Calculated properties

| Formula | Theory | Remark | Neutral defect formation energy under W-rich conditions, with Ti referenced to hcp Ti and H to H₂ gas [eV] | Neutral defect formation energy under Se-rich conditions, with Ti referenced to hcp Ti and H to H₂ gas [eV] |
|---|---|---|---|---|
| Ti_W + H adatom pair in a suspended 2H-WSe₂ monolayer | r2SCAN+rVV10 | the same atoms are lower as another defect; a lower bound, as the guest's own compounds aren't counted; not checked against measurements | -0.34 | -1.96 |